Simulation summary

At the LC-ωPBE-D3(BJ)/SMD//B3LYP-D4 level, the aqueous cleavage of the Si-H bond of Si(SiH3)2(OH)-H (a cluster model of silicon) by OH⁻ (3 further explicit waters, etchant at 1 mol/L, associative path) (remark: this method missed its lab check; in ωB97M-V/SMD it lies below a neighboring minimum, so is no barrier from that side) shows a Gibbs energy ΔG of transition state 3 (hydrogen transfer step) with respect to infinitely separated reactants at 25 °C of 33.2 kJ mol⁻¹. According to LC-ωPBE-D3(BJ)/SMD//B3LYP-D4, the SiF₃-NHSiH₃ + H2O reaction in aqueous solution (Si–N cleavage, silicon nitride cluster model) (1 further explicit water, in pure water, associative path) (remark: this method missed its lab check; no saddle was found, so a constrained structure stands in for it) has a G_rel of the 3rd TS (Si-N bond-breaking step, T = 25 °C, zero at isolated reactants) of -2.6 kJ mol⁻¹. According to PBE0-D3(BJ)/SMD//B3LYP-D4, the aqueous oxidation of the Si-Si bond of SiF3-SiF3 (a cluster model of silicon) by peracetic acid (3 further explicit waters, etchant at 1 mol/L, multistep oxidation) (remark: this method missed its lab check; in ωB97M-V/SMD it lies below a neighboring minimum, so is no barrier from that side) has a Gibbs energy ΔG of transition state 3 (hydrogen transfer step) with respect to infinitely separated reactants at 25 °C of 0.5 kJ mol⁻¹. According to ωB97M-V/C-PCM//B3LYP-D4, Zr–O bond cleavage by H₃PO₄ in the zirconium silicate cluster model Zr(OH)₃-OSi(OH)₃ in aqueous solution (3 further explicit waters, etchant at 1 mol/L, a path on which the metal first binds the new group) (remark: this method missed its lab check; includes the metal's uptake of water; the metal may hold too few waters; forms with a further bridge, which can be much lower, were left out) has a G_rel of the 3rd TS (Zr-O bond-breaking step, T = 25 °C, zero at isolated reactants) of -41.5 kJ mol⁻¹ and a ΔG of the product complex vs. separated reactants (25 °C) of -86.4 kJ mol⁻¹. According to ωB97M-V/C-PCM//B3LYP-D4, Al-N bond breaking by HF₂⁻(aq) in AlN modeled as an Al(OH)F(H₂O)-NHAl(OH)₂(H₂O) cluster (3 further explicit waters, etchant at 1 mol/L, a path on which the metal first binds the new group) (remark: this method missed its lab check; no saddle was found, so a constrained structure stands in for it; includes the metal's uptake of water; the metal may hold too few waters; forms with a further bridge, which can be much lower, were left out) has a G_rel of the 3rd TS (Al-N bond-breaking step, T = 25 °C, zero at isolated reactants) of -41.5 kJ mol⁻¹. At the r²SCAN-D4/SMD//B3LYP-D4 level, the breaking of the Si-N bond by F⁻(aq) in silicon nitride modeled as the cluster Si(NH₂)₂(OH)-NHSiH₃ (1 further explicit water, etchant at 1 mol/L, associative path) (remark: this method missed its lab check; in ωB97M-V/SMD it lies below a neighboring minimum, so is no barrier from that side; with so few waters the separated reactants lie too high, so the etchant seems too reactive) shows a G(TS3, Si-N breaking + H transfer) − G(separated reactants) at 25 °C of 35.0 kJ mol⁻¹. According to PBE0-D3(BJ)/SMD//B3LYP-D4, aqueous cleavage of the Si-P bond in SiF₃-PH₂ (cluster model of phosphorus-doped silicon) by OH⁻ (3 further explicit waters, etchant at 1 mol/L, associative path) (remark: this method missed its lab check; in ωB97M-V/SMD it lies below a neighboring minimum, so is no barrier from that side) has a Gibbs energy ΔG of transition state 3 (hydrogen transfer step) with respect to infinitely separated reactants at 25 °C of -40.0 kJ mol⁻¹. According to ωB97M-V/SMD//B3LYP-D4, the aqueous hydrolysis of the germanium model compound Ge(OH)₂F-GeH₃ at the Ge-Ge bond (3 further explicit waters, in pure water, associative path) (remark: this method missed its lab check; in ωB97M-V/SMD it lies below a neighboring minimum, so is no barrier from that side) has a Gibbs energy ΔG of transition state 3 (hydrogen transfer step) with respect to infinitely separated reactants at 25 °C of 158.3 kJ mol⁻¹. According to LC-ωPBE-D3(BJ)/SMD//B3LYP-D4, Si–O bond cleavage in Si(OH)₂F-OSiH₃ (a cluster model of SiO₂) by H₃PO₄ in aqueous solution (1 further explicit water, etchant at 1 mol/L, associative path) (remark: this method missed its lab check; in ωB97M-V/SMD it lies below a neighboring minimum, so is no barrier from that side) has a G_rel of the 3rd TS (Si-O bond-breaking step, T = 25 °C, zero at isolated reactants) of 53.6 kJ mol⁻¹.